Simulation summary

When BaCuGa3 in Cmcm is calculated with r2SCAN, the states at the Fermi level is 0.38 per eV per atom.

We ran r2SCAN on BaMg2Sn2 in P4/nmm and found that its absorption of a small sphere in water (400 to 700 nm) is 12 μm²/μm³ and its absorption of a small sphere in water (700 to 1350 nm) is 5.1 μm²/μm³.

We ran r²SCAN+rVV10 shifted to the HSE06 gap on In2Te5(II) in C2/c and found that its refractive index at 589 nm (at 3° from a) is 3.81, its refractive index at 589 nm (nearly perpendicular to the ab plane) is 5.26 and its refractive index at 589 nm (along b) is 6.09.

When CuMn3O8 in R-3m is calculated with r²SCAN+U+rVV10, the states at the Fermi level per eV per atom of its element (Cu 3d) is 0.31, the states at the Fermi level per eV per atom of its element (Mn 3d) is 0.054 and the states at the Fermi level per eV per atom of its element (O 2p) is 0.20.

When C14H15NO in P-1 is calculated with r²SCAN+rVV10, the mean Bader charge (C) is 0.11 e, the mean Bader charge (H) is 0.04 e, the mean Bader charge (O) is -1.14 e and the mean Bader charge (N) is -1.05 e.

We ran r²SCAN+rVV10 on Sr2In3Bi2 in C2/m and found that its volume is 32 Å³ per atom.

We ran r²SCAN+SOC on K2ThSb2O6 in P-3m1 and found that its valence spin splitting is 0.00 meV, its valence spin splitting coefficient α is 0.00 eV Å, its conduction spin splitting is 0.00 meV and its conduction spin splitting coefficient α is 0.00 eV Å.

When V2Ni3B2 in Cmmm is calculated with r2SCAN, the field gradient Vzz (V) is 1.04 ×10²¹ V/m², the field gradient's asymmetry (V) is 0.16, the quadrupole coupling size (V) is 1.30 MHz, the highest NQR line (V) is 0.278 MHz, the field gradient Vzz (B) is 0.07 ×10²¹ V/m² and the field gradient's asymmetry (B) is 0.73.

When Cs2BeHfSe4 in Fddd is calculated with r²SCAN+rVV10, the mean Bader charge (Cs) is 0.82 e, the mean Bader charge (Be) is 1.61 e, the mean Bader charge (Hf) is 1.92 e and the mean Bader charge (Se) is -1.29 e.

When BiSbBr6 in C2 is calculated with r²SCAN shifted to the HSE06 gap+SOC, the refractive index at 589 nm (perpendicular to the ab plane) is 2.59, the refractive index at 589 nm (along a) is 2.69 and the refractive index at 589 nm (along b) is 2.70.

When Rh3IrGe4 in Pm is calculated with r2SCAN, the electrons per atom (filled shells, Rh 4d) is 8.4, the band centre from the Fermi level (filled shells, Rh 4d) is -2.69 eV, the electrons per atom (filled shells, Ir 5d) is 8.1, the band centre from the Fermi level (filled shells, Ir 5d) is -2.99 eV, the electrons per atom (filled shells, Ge 4s) is 1.4 and the band centre from the Fermi level (filled shells, Ge 4s) is -9.09 eV.

When CaZnMnF6 in P-31c is calculated with r²SCAN+U, the bulk over shear modulus is 2.66, the longitudinal sound speed is 5.75 km/s, the transverse sound speed is 2.88 km/s, the mean sound speed is 3.23 km/s, the Debye temperature is 409 K and the minimum lattice thermal conductivity is 1.2 W/(m K).